Calculated properties

Hf1 O4 Ti1 (Pmmn) by PBEsol => calculated Eg 2.24 eV [measured: Hf1 O4 Ti1 (orthorhombic, Pbcn): optical gap 3.42 eV (film, as deposited, indirect allowed transition, XPS Hf:Ti 0.48:0.52, optical absorption)]
Se1 Te1 W1 (P63mc) by revTPSS => calculated Eg 0.68 eV
In1 S6 Sr2 V1 (Pmm2) by PBEsol0 => calculated Eg 1.22 eV
C6 Pb1 Si5 (P3m1), -3.6% biaxial strain in the (0001) plane by HSE06 => calculated Eg 0.19 eV